BiCa₈F₁₄S₄Y (P4mm) by HSE06 with spin-orbit coupling -> Eg (HSE06+SOC) 0.52 eV, valence-band-edge spin splitting calculated with HSE06 0.000 meV, linear-in-k spin-splitting parameter of the valence band edge from HSE06 0.02 eV Å, Rashba character of the spin texture around the valence band maximum in HSE06 0.00 %, HSE06 spin splitting at the conduction band minimum 35 meV, HSE06 linear spin-splitting constant α_CBM 1.34 eV Å
B6As (R-3m) by a fit to the RPA's screening (on r²SCAN's bands) -> inverse range of the dielectric screening 1.43 Å⁻¹
Be₃MgSe₄ (I4̄2m) by DFT-HSE06 -> computed minimum direct band gap 3.51 eV, computed fundamental gap including spin–orbit effects 3.36 eV
As₂Bi₈Si₄₄W₂₃ (Pmmm) by DFT-r2SCAN -> atomic volume 16 Å³/atom
tristrontium magnesium disilicate (Sr₃MgSi₂O₈) (C2/c), temperature: 300 by DFT-r2SCAN -> c-axis lattice thermal conductivity at 300 K from the Boltzmann transport equation with r2SCAN 1.97 W m⁻¹ K⁻¹
Cs₄Se₇Si₄Te₃ (P2₁3), temperature: 150 by Boltzmann equation in r²SCAN+rVV10 -> average lattice thermal conductivity at 150 K from the Boltzmann transport equation with r2SCAN 0.22 W m⁻¹ K⁻¹, minimum over directions of the lattice thermal conductivity κl at 150 K from r2SCAN Boltzmann transport 0.22 W m⁻¹ K⁻¹, highest-to-lowest directional ratio of lattice thermal conductivity κl at 150 K obtained by solving the BTE with r2SCAN force constants 1.00, average phonon linewidth-to-frequency ratio at 150 K from the Boltzmann transport equation with r2SCAN 2.72 %, wave-like tunneling fraction of the lattice thermal conductivity at 150 K from the Boltzmann transport equation with r2SCAN 48.76 %
YScSe3 (Pnma) by DFT-PBEsol -> incompressibility 67 GPa
Sn3GeO8 (Cmmm), (111) surface by DFT-r2SCAN -> surface formation energy 1.5 J/m^2
Cs₆Cu₂SeSi₂Te₇ (Pm) by DFT-r2SCAN -> magnetic moment 0.0 μB/atom
CdSnTe₂ (P3m1) by MPB, on r²SCAN+rVV10 with the gap of HSE06 -> minimum center-to-center spacing of two waveguides at a wavelength of 1550 nm 888 nm
nickel(II) nitrate (Ni(NO₃)₂) (Pa3̄) by r²SCAN+U -> elastic shear modulus 19 GPa, Young's modulus E 50 GPa
CdIn (P4/mmm) by r²SCAN+rVV10, from the Fermi surface -> average unscreened plasma frequency 10.59 eV